non-crystalline In–Ga–Zn oxide with [In]:[Ga]:[Zn] = 2:3:1, Ga atom (bonded to 4 O; 3.59 Å from the defect) at an O vacancy holding one H (charge -1; as H on metal; the missing O was bonded to 3 In and 1 Ga; nearest metals Ga at 2.0 Å, In at 2.3 Å, In at 2.3 Å, In at 2.4 Å and Ga at 2.8 Å) | HSE06 on r2SCAN geometries (remark: such values missed their lab check; a learned potential made the glass; it may ionize in a larger cell; metals trap two of the electrons, and in HSE06 such forms are almost never as stable as charge +1; includes a lasting rearrangement of the glass) | C_Q(⁷¹Ga) -7.9 MHz
amorphous indium-gallium oxide (1:5 In:Ga), Ga atom (bonded to 5 O; 2.80 Å from the defect) at interstitial H (charge -1; as H on metal; nearest metals Ga at 1.5 Å, Ga at 2.7 Å, Ga at 2.8 Å, Ga at 2.9 Å and Ga at 3.1 Å) | HSE06 on r2SCAN geometries (remark: such values missed their lab check; a learned potential made the glass; usually not the lowest form at this charge; the sign means little, as η is near 1) | C_Q(⁷¹Ga) -25.8 MHz